DFT results

Al₂SiO₅-covered GaN(0001), Ga atom (bonded to 3 N at 1.98 to 2.00 Å; 0.0 Å from the defect's centre; 0.8 Å into the GaN from the interface at the Ga face (0001) of GaN) at a Ga dangling bond (backed by three N) (charge 0; spin moment 1 μB; 0.8 Å into the GaN from the interface at the Ga face (0001) of GaN) in a stack by PBEsol ΔSCF on HSE06 geometries (remark: atoms' shifts narrowly missed their lab check; one small model of the interface; the mean of any spin-split line) => Ga 2p XPS peak shift towards higher binding energy from the mean peak position inside defect-free GaN -0.19 eV
amorphous indium gallium zinc oxide with an atomic ratio of In:Ga:Zn = 3:2:1, Ga atom (with a share of the trapped electrons; neighbours O at 1.90, 1.94, 1.96 and 2.14 Å; nearest metal In at 2.60 Å; 2.17 Å from the defect) at an O vacancy with one H 2.3 Å away (charge -1; as H on metal; the missing O was bonded to 2 In and 2 Ga; the metals nearest to the vacant site are In at 1.8 Å, Ga at 2.2 Å, In at 2.4 Å, Ga at 2.4 Å and In at 2.8 Å) by r²SCAN ΔSCF (remark: not checked against measurements; a learned potential made the glass; metals trap two of the electrons, and in HSE06 such forms are almost never as stable as charge +1; without the cell's charged background, about 0.2 eV higher per unit of positive charge) => E_B(Ga 2p) − ⟨E_B(Ga 2p, defect-free film)⟩ 0.01 eV